LuMo5 (P4/mmm), under uniaxial strain of -0.5% in the [100] direction; r²SCAN; lowest q = 0 optical phonon frequency ν_opt (minus sign if imaginary): 67.34 cm⁻¹
Tl2SnSTe2 (P3m1); PET-OMAD-S (machine-learned potential); ΔH_f: -0.24 eV per atom
In2SbGaAlAs5 (Cm), +4.5% uniaxial strain along [001]; r²SCAN; longest center-to-vertex distance in the Al coordination polyhedron: 2.521 Å; average strain perpendicular to the loading direction: -1.588 %
Li2SiSe3 (Imm2), same cell size and shape as Li2GeSe3; HSE06; calculated lowest direct bandgap: 1.737 eV
V2Au (C2/m), -1.6% uniaxial strain along [001]; PBEsol; mean density of states in a window of roughly ±0.2 eV centred on E_F: 0.994 states/eV per atom; strain energy: 1.160 meV atom⁻¹; σ (uniaxial, tension positive): -1.560 GPa
Sc2HfN3 (P-3m1); PBEsol; lowest q = 0 optical phonon frequency ν_opt (minus sign if imaginary): 142.1 cm⁻¹
Ir2RhAg (Pmm2); PET-OMat-S (machine-learned potential); Hill shear modulus: 96.15 GPa; Hill Young's modulus E_H: 250.4 GPa; VRH Poisson's ratio: 0.302; longitudinal sound speed in the polycrystalline material: 4.554 km/s; transverse sound velocity v_t of the polycrystalline aggregate: 2.424 km/s; elastic-constant Debye temperature T_D: 326.2 K
TaNb3B3C (Cm); r²SCAN; volume per atom: 11.1 Å³ per atom